Computed values

Crystal  Space group  System  Method  Remark  Result
MgHf₄N₅ (001) surface  I4/m  -  r2SCAN  on (001), with the saddle 0.53 eV below the gas  r2SCAN E_act for surface dissociation of H₂O (gas-phase initial state) 0.00 eV
Hf4Fe4Ge7  I4/mmm  (110) surface  r2SCAN  on the HfGe2 side of (110), with the saddle 0.49 eV below the gas  r2SCAN E_act for surface dissociation of H₂O (gas-phase initial state) 0.00 eV
Ta₃Al₂N (221) surface  P4₁32  -  r2SCAN  on the TaAlN side of (221), with the saddle 0.95 eV below the gas  r2SCAN E_act for surface dissociation of H₂O (gas-phase initial state) 0.00 eV
Mn₅B₃ (001) surface  I4/mcm  -  r2SCAN  on (001), with the saddle 0.27 eV below the gas  r2SCAN E_act for surface dissociation of H₂O (gas-phase initial state) 0.00 eV
Ta₃GaC (130) surface  Cmcm  -  r2SCAN  on (130), with the saddle 0.45 eV below the gas  r2SCAN E_act for surface dissociation of H₂O (gas-phase initial state) 0.00 eV
La₅Sb₃ (0001) surface  P6₃/mcm  -  r2SCAN  on the LaSb side of (0001), with the saddle 0.64 eV below the gas  r2SCAN E_act for surface dissociation of H₂O (gas-phase initial state) 0.00 eV
Hf₄N₃ (101̄1) surface  R3m  -  the study of a molecule's splitting in DFT (r²SCAN, on a path from the gas that only a learned potential relaxed)  on the first side of (10−11)  r2SCAN E_act for surface dissociation of H₂O (gas-phase initial state) 0.00 eV
Ag5Ga2  C2/c  (201) surface  r2SCAN  on (201), next to Ga  r2SCAN E_act for surface dissociation of H₂O (gas-phase initial state) 0.91 eV; Ea(H₂O* dissociation, r2SCAN) 1.16 eV; r2SCAN saddle-point energy for H₂O dissociation 0.913 eV
stannite Cu2HgSnSe4  I-42m  (102) surface  r2SCAN  on (102), with the saddle 0.02 eV below the gas  r2SCAN E_act for surface dissociation of H₂O (gas-phase initial state) 0.00 eV
BaCoSi₂ (001) surface  Pmmn  -  r2SCAN  on (001), with the saddle 0.63 eV below the gas  r2SCAN E_act for surface dissociation of H₂O (gas-phase initial state) 0.00 eV
NiFe₂Se₄ (201̄) surface  C2/m  -  r2SCAN  on (20−1), O next to Fe, H to Se  r2SCAN E_act for surface dissociation of H₂O (gas-phase initial state) 1.19 eV; Ea(H₂O* dissociation, r2SCAN) 1.51 eV; r2SCAN saddle-point energy for H₂O dissociation 1.19 eV; DFT-r2SCAN energy of side-by-side H₂O dissociation products 0.94 eV
Zr₁₅N₁₆ (131̄) surface  P1̄  -  r2SCAN  on (13−1), with the saddle 0.87 eV below the gas  r2SCAN E_act for surface dissociation of H₂O (gas-phase initial state) 0.00 eV
Zr7N8  P-1  (-212) surface  r2SCAN  on (−212), with the saddle 0.83 eV below the gas  r2SCAN E_act for surface dissociation of H₂O (gas-phase initial state) 0.00 eV
Hf6FePb2  P-62m  (0001) surface  r2SCAN  on (0001), with the saddle 1.04 eV below the gas  r2SCAN E_act for surface dissociation of H₂O (gas-phase initial state) 0.00 eV
HfTi3C4  Pm-3m  (100) surface  r2SCAN  on the HfTiC2 side of (100), with the saddle 0.33 eV below the gas  r2SCAN E_act for surface dissociation of H₂O (gas-phase initial state) 0.00 eV
Ni₂TiSi (0001) surface  P6₃/mmc  -  r2SCAN  on the Ti side of (0001), with the saddle 0.94 eV below the gas  r2SCAN E_act for surface dissociation of H₂O (gas-phase initial state) 0.00 eV